Computed values

Mo substituting for Al at the (211) twin boundary in θ-CuAl2, 1.36 solute atoms per nm² by RPBE (remark: not checked against measurements; may include another fault beside the boundary) => minimum E_seg with respect to an equivalent bulk CuAl2 site (negative if bound) -0.84 eV
zinc-blende InP in F-43m, P on In's site next to P on In's site, charge 0, C1 symmetry, local vibrational mode: the 8th highest of 15 found about its light atoms, mostly of atoms other than the defect's P and P, in a phonon gap by r2SCAN (remark: its lab check passed, but had no case like this; further local modes may be missing) => harmonic vibrational frequency 268 cm⁻¹